DFT results

When PdPtS2 [Pmmm, no. 47] (temperature: 300) is calculated with r2SCAN, the lattice thermal conductivity along c at 300 K by the Boltzmann equation in r2SCAN is 41.31 W/(m K).